First-principles data

Ta3Ga2B2 [Immm, orthorhombic] | GAM (remark: doubtful: the cell and its end members may not have kept one structure) | energy of mixing ΔE_mix (reference states: Ta3B4 and Ta3Ga4, both in space group Immm) 372.8 meV/atom